Simulation summary

Cd on c-BN(001) by r2SCAN with HSE06 band edges (remark: this method failed its lab check) => electron barrier 3.38 eV, hole barrier 2.40 eV
monolayer MoSSe (S side down) on Rh(110) by r2SCAN+rVV10 with HSE06 band edges (remark: this method failed a lab check: a barrier's change between two contacts, against spectra) => electron barrier 0.71 eV, hole barrier 1.237 eV
MgCu₂(110) (Fd3̄m)/InGaAs₂(100) (P4̄m2) [zincblende (110)] interface by r2SCAN+rVV10 with HSE06 band edges (remark: this method failed a lab check: a barrier's change between two metals on one substrate) => electron barrier -0.09 eV, hole barrier 0.65 eV
I4/mmm MoSi2(110) on P-1 Fe3Al2Si3(001) by r2SCAN+rVV10 with HSE06 band edges (remark: this method failed a lab check: a barrier's change between two metals on one substrate) => electron barrier 0.77 eV, hole barrier 0.24 eV
Cmcm TiSi2(021) on P21/c La2SiO5(100) by r2SCAN+rVV10 with HSE06 band edges (remark: this method failed a lab check: a barrier's change between two metals on one substrate) => electron barrier 2.15 eV, hole barrier 4.09 eV
Cu(111)/rhombohedral trifluoride-structured AlF₃(101̄0) stack by r2SCAN+rVV10 with HSE06 band edges => electron barrier 2.82 eV
amorphous Al₀.₈Zr₀.₂O₁.₆ on top of 4H-SiC by r2SCAN with hybrid band edges (remark: a learned potential made the glass; this method failed a lab check: barrier for electrons) => electron barrier 1.226 eV
TaCr₂/6H-SiC(0001) stack by r2SCAN with HSE06 band edges (remark: this method failed its lab check) => electron barrier 0.94 eV, hole barrier 1.97 eV